Computed values

Task: estimate the PBEsol result for CaIr$_2$SiGe [#107].
Answer: formation energy from the elements -0.8 eV atom⁻¹

Q: What does HSE06+D3(BJ) give for Ga$_2$I$_3$Br [#5]?
A: The formation energy from the elements is -0.9 eV atom⁻¹.